When Cu2SiO4 in I-42d, tetragonal is calculated with PBEsol+SOC, the density of states within about 0.4 eV of the Fermi energy is 0.815 states/eV per atom, the highest spin moment of any atom is 0.390 μB and the maximum absolute site-resolved orbital moment m_orb is 0.075 μB. We ran HSEsol on Hg2Zn4SeTe5 in P3m1, trigonal and found that its theoretical minimum direct band gap is 0.398 eV. We ran SevenNet-l3i5 (machine-learned potential) on BaCu2Si in Pmmn, orthorhombic and found that its formation energy is -0.30 eV per atom. When PtTiGeSi in Pmn21, orthorhombic is calculated with vdW-DF-C09, the density of states within about 0.2 eV of the Fermi energy is 0.405 states/eV per atom.